KMgSb (P4/nmm), -1% (001) biaxial strain | DFT (PBE) (remark: without LO-TO splitting) | highest-frequency Γ mode without LO–TO splitting 264 cm^-1
ordered Sn0.25Ge0.75 (P-4m2), +2% biaxial strain in (100), no Poisson relaxation | DFT (PBE) (remark: without LO-TO splitting) | highest-frequency Γ mode without LO–TO splitting 230 cm^-1
Al2CoRu (P4/mmm), -0.8% (001) biaxial strain | DFT (PBEsol) (remark: without LO-TO splitting) | highest-frequency Γ mode without LO–TO splitting 387 cm^-1
GaS, 2D form | DFT-LDA (remark: without LO-TO splitting) | highest-frequency Γ mode without LO–TO splitting 374 cm^-1
GeSe, sheet | PET-OMAD-S (machine-learned potential) (remark: without LO-TO splitting) | highest-frequency Γ mode without LO–TO splitting 272 cm^-1
FeLa2O6Sc (R-3) | PET-OMat-S (machine-learned potential) (remark: without LO-TO splitting) | highest-frequency Γ mode without LO–TO splitting 633 cm^-1
Ba2Br2O (Ibam), with the lattice vectors of Ba2OI2 | DFT-LDA (remark: without LO-TO splitting) | highest-frequency Γ mode without LO–TO splitting 389 cm^-1
NaNbO3 (R3m) | PET-MAD-S 1.6 (machine-learned potential) (remark: without LO-TO splitting) | highest-frequency Γ mode without LO–TO splitting 615 cm^-1